formula	space group	functional	energy of mixing from VCoSi and VCoGe in the F-43m structure [meV/atom]
ordered VCoSi$_{0.5}$Ge$_{0.5}$	#115	SevenNet-l3i5 (machine-learned potential)	0.310